Crystal & System & Method & Remark & Nuclear quadrupole coupling constant C_Q of ¹⁷O [MHz] \\
\hline
melt-quenched amorphous InGaZnO$_4$ (quench rate 270 K/ps) & O atom (bonded to 1 Ga and 3 Zn at 1.87 to 2.43 Å), defect-free quenched configuration #6 & LAK on r2SCAN geometries & such values missed their lab check; a learned potential made the glass & -3.28 \\